First-principles data

* CsAu3S2 (P-3m1): r2SCAN density 7.26 g/cm³, energy above competing phases -35 meV/atom, cohesive energy 3.38 eV/atom
* Pt3Ga4Ge2 (I4/mmm): r2SCAN density 10.52 g/cm³, energy above competing phases 12 meV/atom, cohesive energy 4.54 eV/atom, states at Fermi level 0.35 per eV per atom